a-InGaZnO4 cooled at a rate of 270 × 10¹² K/s, O atom (neighbours Zn at 1.93 Å (which has 4 O), In at 2.09 Å (4 O), In at 2.13 Å (5 O); 2.8 Å from the defect) at an O vacancy (charge +1; the missing O was bonded to 2 In and 1 Ga; nearest metals Ga at 2.0 Å, In at 2.3 Å, In at 2.6 Å, Zn at 2.8 Å and In at 3.1 Å); HSE06 on r²SCAN geometries (remark: a learned potential made the glass; this form is never the stable one in HSE06); s-like net spin within the atom's PAW radius 0.006 electrons; p-orbital spin population in the atom's PAW sphere 0.037 electrons
clean (111) surface of platinum, one impact of a neutral 6.8 eV Xe atom, incident at 45° from the normal, on a line that passes 1.09 Å from Pt at the top and 1.00 Å from Pt at the top, slab at 0 K, depths below the host's highest atom, negative above it; r²SCAN molecular dynamics (remark: one trajectory, not a mean); ΔE_pot at 1.3 fs -0.06 eV; ΔE_pot at 24 fs -0.10 eV; ΔE_pot at 44.4 fs -0.11 eV; ΔE_pot at 64.9 fs 0.01 eV; ΔE_pot at 85.7 fs 0.44 eV; ΔE_pot at 107.9 fs 2.10 eV
α-Al2O3, substitutional Be impurity at the Al site, in its lowest form at each charge; HSE06 (remark: not checked against measurements); algebraically smallest eigenvalue of Pij, the elastic dipole tensor, in the -1 charge state with EF at the valence-band edge (positive if the crystal expands) -1.9 eV; elastic dipole P_mid (intermediate eigenvalue, positive for outward expansion of the crystal), charge -1, EF = VBM 0.4 eV; highest principal component of the elastic dipole tensor, P_max (charge state -1, Fermi level at the valence band maximum, positive for expansion of the host) 0.4 eV
amorphous In-Zn-O with In:Zn = 1:3, O atom (bonded to 1 In and 3 Zn; 3.09 Å from the defect) at an O vacancy holding one H (charge +1; as H on metal; the missing O was bonded to 4 Zn; nearest metals Zn at 1.7 Å, Zn at 2.0 Å, Zn at 2.4 Å, Zn at 2.6 Å and Zn at 3.4 Å); HSE06 on r²SCAN geometries (remark: such values missed their lab check; a learned potential made the glass; includes a lasting rearrangement of the glass); oxygen-17 quadrupolar coupling C_Q -2.38 MHz
dissociative electron attachment to gas-phase InCl2(NSi2H6) yielding InCl(NSi2H6)⁻ + Cl; B2GP-PLYP-D3(BJ)//ωB97X-D3(BJ) (remark: not checked against measurements); thermochemical threshold Eth(0 K) 0.49 eV
hydroxylated m-HfO2(-111) with 2.3 terminal and 2.3 bridging OH groups per nm², reaction O-SiMe2(NMe2)* + H2O → O-SiMe2(OH)* + HNMe2 (co-reactant's ligand exchange; following O-H* + SiMe2(NMe2)2 → O-SiMe2(NMe2)* + HNMe2; the grafted Si is bonded to one O of the surface), 1.31 nm² cell; RPBE//r²SCAN+rVV10 (remark: r2SCAN+rVV10 missed its lab check on barriers; a higher saddle may lie on the way; the barrier may be largely the molecule's release from another site); activation barrier relative to the adsorbed state 1.59 eV; transition-state energy relative to the separated reactants 0.99 eV; Ea,rev (from adsorbed products) 2.11 eV
amorphous SiO2 with 4.1 OH per nm², reaction C4H12NSi* + H2O → C4H13NOSi + H* at a full inhibitor layer of bis(dimethylamino)dimethylsilane (bound by SiMe2(NMe2)2 + H* → SiC4H12N* + C2H7N; 2.1 per nm²), 1.45 nm² cell; optB88-vdW//r²SCAN+rVV10 (remark: r2SCAN+rVV10 missed its lab check on layers' densities and losses; one patch of a glass that a learned potential made; the slab has a lower form); activation energy from the adsorbed state 1.54 eV; transition-state energy relative to the separated reactants 0.88 eV; ΔEr for forming the adsorbed products from the non-interacting reactants -0.09 eV; reaction energy to the fully separated products, referenced to the separated reactants 0.67 eV; E_des of the gaseous product 0.76 eV
the aqueous cleavage of the Si-Cl bond of Si(OSiH3)(OH)2-Cl (a cluster model of SiO2 with leftover Cl) by F⁻, 3 further explicit waters, etchant at 1 mol/L, associative path; ωB97M-V/SMD//B3LYP-D4 (remark: this method missed its lab check); Gibbs energy of activation at 25 °C taken as the largest increase from the reactants or any preceding minimum 23.5 kJ/mol; lg(k/s⁻¹) per bond from Eyring theory at 25 °C and c(etchant) = 1 mol/L 8.7; log10 of the dilute-limit bimolecular TST rate constant per bond in M⁻¹ s⁻¹ at 25 °C 8.7
amorphous In-Ga-Zn oxide (In:Ga:Zn = 5:1:3), O atom (bonded to 2 In, 1 Ga and 1 Zn; 3.10 Å from the defect) at an O vacancy holding one H (charge -1; as H on metal; the missing O was bonded to 1 Ga and 2 Zn; nearest metals In at 1.6 Å, In at 1.8 Å, Zn at 1.9 Å, Zn at 3.5 Å and In at 3.6 Å); r²SCAN (remark: such values missed their lab check; a learned potential made the glass; it may ionize in a larger cell; metals trap two of the electrons, and in HSE06 such forms are almost never as stable as charge +1); oxygen-17 quadrupolar coupling C_Q 1.95 MHz; quadrupolar asymmetry 0.50
N_O in amorphous In-Ga-Zn-O (In:Ga:Zn = 1:2:1), at an O site originally bonded to Ga at 1.88 Å, Zn at 2.03 Å, Zn at 2.12 Å, In at 2.32 Å, Fermi level at the conduction band minimum, against ½N2 and ½O2; HISS (remark: a learned potential made the glass; not checked against measurements, and a related check on crystals missed; a single hole may be bound too weakly; one site in one model); E^f (q = 0) 4.86 eV
model 2 of the amorphous SiO2/amorphous InGaZnO4 heterostructure, O atom (bonded to 3 Si at 1.75 to 1.88 Å; 4.6 Å from the defect's centre; 4.8 Å into the amorphous SiO2 from the interface) at an O vacancy (charge +2; 4.4 Å into the amorphous SiO2 from the interface) in a stack; r²SCAN ΔSCF on HSE06 geometries (remark: atoms' shifts narrowly missed their lab check; one small model of the interface; not converged with the cell's size); ΔEB(O 1s) relative to the same atom in the defect-free system 2.92 eV
reaction Ru(PhEt)* + O* → Ru(cyclo[C(CHCH3)CHCHCHCHCH])* + OH* on Ru(10-11), PhEt: ethylbenzene; r²SCAN+rVV10//rev-vdW-DF2 (remark: this method puts whole depositions too far uphill); surface reaction energy ΔE, each adsorbate in its own cell -0.39 eV
4H-SiC, vacant C site next to H in an interstitial position, 4H polytype, charge 0, Cs symmetry, local vibrational mode: the highest of 2, mainly a stretch of Si-H; r²SCAN (remark: rough, as the stretch pulls hard on its neighbours); H→D isotope shift of the defect's harmonic vibrational frequency -379.4 cm⁻¹; harmonic H/D frequency ratio with the defect's H replaced by D 1.371; change in harmonic wavenumber when one silicon-28 atom 1.59 Å from the defect's hydrogen is replaced by silicon-30 -1.0 cm⁻¹
Ti(CH3C(CH3)O) adsorbed on Al-terminated Al3Ti(110); rev-vdW-DF2; minimum Ti(ads)-Ti(surf) bond distance 2.44 Å; nearest-neighbour Ti_ads–Al_surf distance 2.71 Å; nearest-neighbour C_ads–Al_surf distance 2.26 Å; nearest-neighbour O_ads–Al_surf distance 1.92 Å; largest Ti-C bond length inside the adsorbate 2.56 Å; longest C–C bond in the adsorbed species 1.53 Å
clean molybdenum (110) surface, inhibitor layer of pinacolborane (bound by HBpin → BC6H12O2* + ½ H2), 1.54 nm² cell; r²SCAN+rVV10 (remark: this method missed its lab check on layers' densities and losses; this form may be reached only by further steps); ΔE_rxn per added molecule, 0 → 0.7 nm⁻² -2.15 eV; ΔE_rxn per added molecule, 0.7 → 1.3 nm⁻² -2.19 eV; ΔE_rxn per added molecule, 1.3 → 2 nm⁻² -1.97 eV; ΔE_rxn per added molecule, 2 → 2.6 nm⁻² -2.15 eV; ΔE_rxn per added molecule, 2.6 → 3.3 nm⁻² 3.88 eV
the gas-phase reaction NiCp2 → NiCp + Cp; r²SCAN-D4//PBE0-D3(BJ) (remark: not checked against measurements); DH_298 (bond dissociation enthalpy) 372.4 kJ/mol
bare W(110) substrate, ordered monolayer of the amine C10H6F17N (R-NH2 → RNH2*, R = 1H,1H,2H,2H-perfluorodecyl), 2.36 molecules per nm², 1 per cell; rev-vdW-DF2 (remark: not checked against measurements); monolayer formation energy per molecule from the uncoated substrate and the vapor (negative values favorable) -1.92 eV; ΔE_rxn per unit area (vs uncoated surface + gas, negative if exothermic) -4.5 eV/nm²; substrate work function before coating 5.07 eV
the Σ19 (32-50)[0001] symmetric tilt grain boundary in hcp Zr; RPBE (remark: the same calculation in r2SCAN missed its lab check; a lower structure may exist; may depend on the cell's size); specific grain boundary energy 0.470 J/m²
diamond (C), B-vacancy complex, charge 0, spin 1/2, about Cs symmetry, nucleus: C with 3 C at 1.50 to 1.51 Å, 2.67 Å from the atom with the most spin; PBEsol on HSE06 geometries (remark: may be spin-contaminated); ¹³C Fermi contact term a -8.82 MHz; ¹³C anisotropic hyperfine parameter b (A∥ = a + 2b) -5.84 MHz; spin density integrated over the atom's Voronoi cell -0.055 electrons
the reaction Rh(acac)(CO)2(g) + 1/2 H2(g) → Rh(s) + CH3CCH(g) + CH2CO(g) + 2 CO(g) + H2O(g), acac: acetylacetonate; optB88-vdW//rev-vdW-DF2 (remark: this method missed its lab check, putting depositions too far uphill); ΔEel for the reaction 4.46 eV; Gibbs free energy change at 200 °C for gaseous reactants and products each at 1 bar 1.53 eV; Gibbs free energy change at 300 °C for gaseous reactants and products each at 1 bar 0.97 eV; Gibbs free energy change at 400 °C for gaseous reactants and products each at 1 bar 0.41 eV
He + Ge system (two neutral atoms in free space), lowest electronic state found, relative to the separate atoms; scalar-relativistic r²SCAN (remark: not checked against measurements); pair interaction energy at an interatomic distance of 1.3 Å 3.306 eV; pair interaction energy at an interatomic distance of 1.4 Å 2.195 eV; pair interaction energy at an interatomic distance of 1.5 Å 1.476 eV; pair interaction energy at an interatomic distance of 1.6 Å 1.003 eV; pair interaction energy at an interatomic distance of 1.8 Å 0.470 eV; pair interaction energy at an interatomic distance of 2 Å 0.219 eV
interstitial H near the interface of SiO2 on Si(001) under 1.5% biaxial compression, 8.3 Å into the Si from interface 1, bonded to 2 Si at charge +1, bonded to 1 Si at charge -1; HSE06 (remark: one site in one model; a metastable level; this method missed its lab check; includes rebonding); vertical charge transition level above the Si VBM (charge -1 → 0) 0.23 eV; energy gained by relaxing the defect in charge state 0 from the geometry of charge state -1 0.31 eV; 1D configuration coordinate offset ΔQ, charge states 0/-1 5.8 amu^½ Å
gas-phase dissociative electron attachment e⁻ + SiPhCl2 → SiPhCl⁻ + Cl; B2GP-PLYP-D3(BJ)//ωB97X-D3(BJ) (remark: not checked against measurements); thermochemical threshold Eth(0 K) 2.13 eV
beta-Si3N4, substitutional As impurity at the Si site, charge -2, spin 1/2, about C1 symmetry, nucleus: Si with 4 N at 1.64 to 1.78 Å, 3.54 Å from the atom with the most spin; DD-PBE0 on HSE06 geometries (remark: this charge is never the stable one); spin density integrated over the atom's Voronoi cell 0.014 electrons